Simulation summary

β-Si3N4 (P6_3/m, #176), hydrogen interstitial neighboring the hydrogen interstitial, charge 0, C3h symmetry, atom: one of the defect's two H, with 1 H as neighbours
functional: DFT (r2SCAN)
ω_E (stiffest axis, all other atoms clamped): 3160 cm-1
Einstein-oscillator wavenumber ν̃_E for one atom vibrating along its second-stiffest axis in an otherwise rigid lattice: 582 cm-1
lowest principal Einstein frequency of the atom with the rest of the lattice held fixed: 577 cm-1

diamond cubic Si (Fd-3m), C on Si's site next to N on Si's site, charge -1, C3v symmetry, atom: the defect's N, with 3 Si as neighbours
functional: DFT (r2SCAN)
ω_E (stiffest axis, all other atoms clamped): 622 cm-1
Einstein-oscillator wavenumber ν̃_E for one atom vibrating along its second-stiffest axis in an otherwise rigid lattice: 617 cm-1
lowest principal Einstein frequency of the atom with the rest of the lattice held fixed: 336 cm-1

As1 Ga1, silicon incorporated on the gallium sublattice, charge +1, Td symmetry, atom: the defect's Si, with 4 As as neighbours
functional: DFT (r2SCAN)
ω_E (stiffest axis, all other atoms clamped): 343 cm-1
Einstein-oscillator wavenumber ν̃_E for one atom vibrating along its second-stiffest axis in an otherwise rigid lattice: 343 cm-1
lowest principal Einstein frequency of the atom with the rest of the lattice held fixed: 343 cm-1

4H-SiC, nitrogen interstitial neighboring chlorine incorporated on the carbon sublattice, 4H polytype, charge -1, Cs symmetry, atom: the defect's N, with 3 Si and 1 Cl as neighbours
functional: PBEsol at r2SCAN's lattice
remark: further local modes may be missing
ω_E (stiffest axis, all other atoms clamped): 704 cm-1

α-quartz SiO2, oxygen vacancy neighboring carbon incorporated on the silicon sublattice, charge +2, C1 symmetry, atom: the defect's C, with 3 O as neighbours
functional: DFT (r2SCAN)
remark: further local modes may be missing
ω_E (stiffest axis, all other atoms clamped): 1312 cm-1
Einstein-oscillator wavenumber ν̃_E for one atom vibrating along its second-stiffest axis in an otherwise rigid lattice: 1272 cm-1
lowest principal Einstein frequency of the atom with the rest of the lattice held fixed: 717 cm-1

hafnon (HfSiO4), hydrogen interstitial neighboring the oxygen vacancy, charge -1, C1 symmetry, atom: the defect's H, with 2 Hf, 3 O and 1 Si as neighbours
functional: DFT (r2SCAN)
ω_E (stiffest axis, all other atoms clamped): 1514 cm-1
Einstein-oscillator wavenumber ν̃_E for one atom vibrating along its second-stiffest axis in an otherwise rigid lattice: 1118 cm-1
lowest principal Einstein frequency of the atom with the rest of the lattice held fixed: 970 cm-1

monoclinic HfO2 (P2_1/c, #14), oxygen self-interstitial neighboring the hydrogen interstitial, charge +1, at a 3-fold site of O, C1 symmetry, atom: the defect's O, with 1 O and 3 Hf as neighbours
functional: DFT (r2SCAN)
ω_E (stiffest axis, all other atoms clamped): 665 cm-1
Einstein-oscillator wavenumber ν̃_E for one atom vibrating along its second-stiffest axis in an otherwise rigid lattice: 444 cm-1
lowest principal Einstein frequency of the atom with the rest of the lattice held fixed: 246 cm-1

2H-MoS2 (P6_3/mmc, #194), hydrogen interstitial neighboring fluorine incorporated on the sulfur sublattice, 2H polytype, at the measured lattice, charge 0, Cs symmetry, atom: the defect's H, with 1 Mo and 1 F as neighbours
functional: DFT (r2SCAN)
ω_E (stiffest axis, all other atoms clamped): 2091 cm-1
Einstein-oscillator wavenumber ν̃_E for one atom vibrating along its second-stiffest axis in an otherwise rigid lattice: 799 cm-1
lowest principal Einstein frequency of the atom with the rest of the lattice held fixed: 632 cm-1